DFT results

tantalum niobium silicide TaNb2Si6 [I212121], I212121 chemical order, 67% hetero-pairs / vdW-DF-cx (remark: doubtful: it includes the strain energy of another functional's geometry) / enthalpy of formation: -0.6 eV atom⁻¹
strontium phosphide SrP [P63/mmc], wurtzite-type initial configuration / MS-PBEl (remark: doubtful: it includes the strain energy of another functional's geometry) / enthalpy of formation: -0.5 eV atom⁻¹
SrSnO2Br2 [P4mm] / DFT (PBEsol) (remark: doubtful: it includes the strain energy of another functional's geometry) / enthalpy of formation: -1.6 eV atom⁻¹
Ca2PI [P3m1] / DFT (PBEsol) / enthalpy of formation: -1.4 eV atom⁻¹